Calculated properties

At the r²SCAN+U level, InGa$_{2}$MoO$_{6}$ in C2/c shows a 4p-projected electron count per Ga site in the occupied bands of 0.8, a gallium 4p band centre (filled states only, valence band top at zero) of -4.90 eV, a 4d-projected electron count per Mo site in the occupied bands of 4.0, a molybdenum 4d band centre (filled states only, valence band top at zero) of -2.62 eV, a 2p-projected electron count per O site in the occupied bands of 5.0 and an oxygen 2p band centre (filled states only, valence band top at zero) of -3.91 eV.
According to r²SCAN+U, Na$_{3}$Fe$_{2}$SbO$_{6}$ in C2/m has a 2p-projected electron count per O site in the occupied bands of 5.2 and an oxygen 2p band centre (filled states only, valence band top at zero) of -3.80 eV.
According to DFT-r2SCAN, Nb$_{5}$S$_{2}$ in C2/c has a 4d-projected electron count per Nb site in the occupied bands of 4.3, a normalized first moment of the occupied Nb 4d projected density of states about E$_{F}$ of -2.47 eV, a 3p-projected electron count per S site in the occupied bands of 4.2 and a normalized first moment of the occupied S 3p projected density of states about E$_{F}$ of -6.73 eV.
According to DFT-r2SCAN, Y$_{2}$O$_{2}$(CO$_{3}$) in Ama2 has a 4d-projected electron count per Y site in the occupied bands of 1.2, an yttrium 4d band centre (filled states only, valence band top at zero) of -2.31 eV, a 2p-projected electron count per C site in the occupied bands of 1.4, a carbon 2p band centre (filled states only, valence band top at zero) of -6.31 eV, a 2p-projected electron count per O site in the occupied bands of 4.8 and an oxygen 2p band centre (filled states only, valence band top at zero) of -2.38 eV.
According to r²SCAN+rVV10, C$_{8}$H$_{4}$F$_{3}$NO$_{3}$ in Pnma has a 2p-projected electron count per C site in the occupied bands of 2.5, a carbon 2p band centre (filled states only, valence band top at zero) of -4.50 eV, a 1s-projected electron count per H site in the occupied bands of 0.7, a hydrogen 1s band centre (filled states only, valence band top at zero) of -5.07 eV, a 2p-projected electron count per O site in the occupied bands of 4.4 and an oxygen 2p band centre (filled states only, valence band top at zero) of -2.76 eV.
At the r²SCAN+U level, TlFe(AsO$_{4}$)$_{2}$ in I-4m2 shows a 6s-projected electron count per Tl site in the occupied bands of 0.7, a thallium 6s band centre (filled states only, valence band top at zero) of -5.64 eV, a 6p-projected electron count per Tl site in the occupied bands of 0.7, a thallium 6p band centre (filled states only, valence band top at zero) of -3.63 eV, a 3d-projected electron count per Fe site in the occupied bands of 5.6 and an iron 3d band centre (filled states only, valence band top at zero) of -5.95 eV.
At the DFT-r2SCAN level, SmCrS$_{3}$ in Pnma shows a 5d-projected electron count per Sm site in the occupied bands of 1.8, a 3d-projected electron count per Cr site in the occupied bands of 4.7, a chromium 3d band centre (filled states only, valence band top at zero) of -2.56 eV, a 3p-projected electron count per S site in the occupied bands of 4.7 and a sulfur 3p band centre (filled states only, valence band top at zero) of -3.28 eV.
According to DFT-r2SCAN, Au$_{2}$GaSn in Pmmn has a 5d-projected electron count per Au site in the occupied bands of 9.6, a normalized first moment of the occupied Au 5d projected density of states about E$_{F}$ of -5.24 eV, a 4s-projected electron count per Ga site in the occupied bands of 1.4, a normalized first moment of the occupied Ga 4s projected density of states about E$_{F}$ of -6.34 eV, a 4p-projected electron count per Ga site in the occupied bands of 2.1 and a normalized first moment of the occupied Ga 4p projected density of states about E$_{F}$ of -3.71 eV.
According to r²SCAN+U, MnZrO$_{3}$ in R-3 has a 3d-projected electron count per Mn site in the occupied bands of 5.2, a manganese 3d band centre (filled states only, valence band top at zero) of -2.20 eV, a 4d-projected electron count per Zr site in the occupied bands of 1.8, a zirconium 4d band centre (filled states only, valence band top at zero) of -4.04 eV, a 2p-projected electron count per O site in the occupied bands of 5.0 and an oxygen 2p band centre (filled states only, valence band top at zero) of -3.20 eV.
At the DFT-r2SCAN level, Zr$_{2}$Ti$_{5}$Co$_{2}$Rh in P4/mbm shows a 4d-projected electron count per Zr site in the occupied bands of 3.2, a normalized first moment of the occupied Zr 4d projected density of states about E$_{F}$ of -1.63 eV, a 3d-projected electron count per Ti site in the occupied bands of 2.9, a normalized first moment of the occupied Ti 3d projected density of states about E$_{F}$ of -1.80 eV, a 3d-projected electron count per Co site in the occupied bands of 7.9 and a normalized first moment of the occupied Co 3d projected density of states about E$_{F}$ of -2.29 eV.
At the r²SCAN+rVV10 level, Cd$_{2}$SnBr$_{6}$ in C2/m shows a 4d-projected electron count per Cd site in the occupied bands of 10, a cadmium 4d band centre (filled states only, valence band top at zero) of -8.19 eV, a 5s-projected electron count per Sn site in the occupied bands of 2.0, a tin 5s band centre (filled states only, valence band top at zero) of -5.04 eV, a 5p-projected electron count per Sn site in the occupied bands of 1.5 and a 4p-projected electron count per Br site in the occupied bands of 5.5.
At the r²SCAN+rVV10 level, C20H20N2O6 in P-1 shows a 2p-projected electron count per C site in the occupied bands of 2.6, a carbon 2p band centre (filled states only, valence band top at zero) of -5.71 eV, a 1s-projected electron count per H site in the occupied bands of 0.7, a hydrogen 1s band centre (filled states only, valence band top at zero) of -6.48 eV, a 2p-projected electron count per O site in the occupied bands of 4.5 and an oxygen 2p band centre (filled states only, valence band top at zero) of -4.71 eV.
According to r²SCAN+rVV10, C$_{13}$H$_{13}$N$_{3}$O$_{4}$ in Pc has a 2p-projected electron count per C site in the occupied bands of 2.7, a carbon 2p band centre (filled states only, valence band top at zero) of -5.00 eV, a 1s-projected electron count per H site in the occupied bands of 0.6, a hydrogen 1s band centre (filled states only, valence band top at zero) of -6.05 eV, a 2p-projected electron count per O site in the occupied bands of 4.5 and an oxygen 2p band centre (filled states only, valence band top at zero) of -3.27 eV.
According to DFT-r2SCAN, Au6Zn2Ga in C2/m has a 4p-projected electron count per Ga site in the occupied bands of 2.7 and a normalized first moment of the occupied Ga 4p projected density of states about E$_{F}$ of -4.49 eV.
According to r²SCAN+U, TlAgPuBr5 in C2/c has a 6s-projected electron count per Tl site in the occupied bands of 2.0, a thallium 6s band centre (filled states only, valence band top at zero) of -3.92 eV, a 6p-projected electron count per Tl site in the occupied bands of 0.7, a 4d-projected electron count per Ag site in the occupied bands of 9.9, a silver 4d band centre (filled states only, valence band top at zero) of -2.11 eV and a 6d-projected electron count per Pu site in the occupied bands of 1.8.
According to r²SCAN+rVV10, RbBeScTe$_{3}$ in Cmcm has a 4p-projected electron count per Rb site in the occupied bands of 6.0, a rubidium 4p band centre (filled states only, valence band top at zero) of -11.56 eV, a 3d-projected electron count per Sc site in the occupied bands of 1.7, a scandium 3d band centre (filled states only, valence band top at zero) of -2.39 eV, a 5s-projected electron count per Te site in the occupied bands of 1.7 and a tellurium 5s band centre (filled states only, valence band top at zero) of -10.84 eV.
According to DFT-r2SCAN, PtCu$_{2}$Al$_{6}$ in Immm has a 5d-projected electron count per Pt site in the occupied bands of 9.1, a normalized first moment of the occupied Pt 5d projected density of states about E$_{F}$ of -4.54 eV, a 3d-projected electron count per Cu site in the occupied bands of 9.7, a normalized first moment of the occupied Cu 3d projected density of states about E$_{F}$ of -4.14 eV, a 3p-projected electron count per Al site in the occupied bands of 2.2 and a normalized first moment of the occupied Al 3p projected density of states about E$_{F}$ of -3.59 eV.
At the DFT-r2SCAN level, TiCu5Zn2 in I4/mmm shows a 3d-projected electron count per Ti site in the occupied bands of 3.1, a normalized first moment of the occupied Ti 3d projected density of states about E$_{F}$ of -2.06 eV, a 3d-projected electron count per Cu site in the occupied bands of 9.7, a normalized first moment of the occupied Cu 3d projected density of states about E$_{F}$ of -3.36 eV, a 3d-projected electron count per Zn site in the occupied bands of 10 and a normalized first moment of the occupied Zn 3d projected density of states about E$_{F}$ of -7.70 eV.
At the DFT-r2SCAN level, VNi$_{8}$B$_{2}$ in C2/m shows a 3d-projected electron count per V site in the occupied bands of 3.9, a normalized first moment of the occupied V 3d projected density of states about E$_{F}$ of -2.58 eV, a 3d-projected electron count per Ni site in the occupied bands of 8.8, a normalized first moment of the occupied Ni 3d projected density of states about E$_{F}$ of -2.15 eV, a 2p-projected electron count per B site in the occupied bands of 2.8 and a normalized first moment of the occupied B 2p projected density of states about E$_{F}$ of -4.69 eV.
According to DFT-r2SCAN, LaPdZnAl2 in Imm2 has a 3d-projected electron count per Zn site in the occupied bands of 9.9, a normalized first moment of the occupied Zn 3d projected density of states about E$_{F}$ of -7.22 eV, a 3p-projected electron count per Al site in the occupied bands of 2.4 and a normalized first moment of the occupied Al 3p projected density of states about E$_{F}$ of -2.53 eV.
At the DFT-r2SCAN level, LiPbRhF$_{6}$ in P-31c shows a 6s-projected electron count per Pb site in the occupied bands of 1.9, a lead 6s band centre (filled states only, valence band top at zero) of -5.65 eV, a 6p-projected electron count per Pb site in the occupied bands of 0.6, a lead 6p band centre (filled states only, valence band top at zero) of -5.13 eV, a 4d-projected electron count per Rh site in the occupied bands of 7.1 and a rhodium 4d band centre (filled states only, valence band top at zero) of -1.96 eV.
According to DFT-r2SCAN, Y2Ni15Ga2 in R-3m has a 4d-projected electron count per Y site in the occupied bands of 2.3, a normalized first moment of the occupied Y 4d projected density of states about E$_{F}$ of -2.81 eV, a 3d-projected electron count per Ni site in the occupied bands of 8.8, a normalized first moment of the occupied Ni 3d projected density of states about E$_{F}$ of -2.06 eV, a 4s-projected electron count per Ga site in the occupied bands of 1.3 and a normalized first moment of the occupied Ga 4s projected density of states about E$_{F}$ of -7.55 eV.
According to DFT-r2SCAN, CaLa$_{2}$Rh$_{4}$Sn$_{3}$ in P-4m2 has a 5d-projected electron count per La site in the occupied bands of 2.0, a normalized first moment of the occupied La 5d projected density of states about E$_{F}$ of -2.29 eV, a 4f-projected electron count per La site in the occupied bands of 0.2, a normalized first moment of the occupied La 4f projected density of states about E$_{F}$ of -1.67 eV, a 4d-projected electron count per Rh site in the occupied bands of 8.5 and a normalized first moment of the occupied Rh 4d projected density of states about E$_{F}$ of -2.29 eV.
According to DFT-r2SCAN, Ca4AgAuN2 in Amm2 has a 4d-projected electron count per Ag site in the occupied bands of 9.9, a normalized first moment of the occupied Ag 4d projected density of states about E$_{F}$ of -4.84 eV, a 5d-projected electron count per Au site in the occupied bands of 9.9, a normalized first moment of the occupied Au 5d projected density of states about E$_{F}$ of -4.31 eV, a 2p-projected electron count per N site in the occupied bands of 4.8 and a normalized first moment of the occupied N 2p projected density of states about E$_{F}$ of -1.50 eV.